Computed values

ScGeSe in P4/nmm was studied in r2SCAN, where its formation enthalpy equals -1.17 eV atom⁻¹. Within r²SCAN+rVV10, ScMgRbSe3 in P21/m is found to have a formation enthalpy of -1.69 eV atom⁻¹. LaTe2 in Pma2 was studied in r²SCAN+rVV10, where its formation enthalpy equals -1.64 eV atom⁻¹. Ti2CP in P63/mmc was studied in r2SCAN, where its formation enthalpy equals -1.13 eV atom⁻¹. Within r2SCAN, Li2SrNiH8 in P-3m1 is found to have a formation enthalpy of -0.36 eV atom⁻¹. OsAg3Br8 in C222 was studied in r²SCAN+rVV10, where its formation enthalpy equals -0.30 eV atom⁻¹. Within r2SCAN, Rb2BaP2O6 in C2/m is found to have a formation enthalpy of -2.60 eV atom⁻¹. AgPS2 in C2/c was studied in r2SCAN, where its formation enthalpy equals -0.17 eV atom⁻¹. NiCu4Zn3 in C2/m was studied in r2SCAN, where its formation enthalpy equals -0.07 eV atom⁻¹. Within r2SCAN, IrCo2Zr5 in I4/mcm is found to have a formation enthalpy of -0.38 eV atom⁻¹. Within r2SCAN, Zn3ZrSc2 in P-3m1 is found to have a formation enthalpy of -0.36 eV atom⁻¹. NiTl2AsF6 in P-1 was studied in r²SCAN+U, where its formation enthalpy equals -1.92 eV atom⁻¹.